r2SCAN+rVV10 gives a self-trapped electron polaron in ordered Mg0.5Cd0.5Se in R3m, #160 (remark: no self-trapped carrier was found) an energy gain of the trapped state over the delocalized state of 0.00 eV.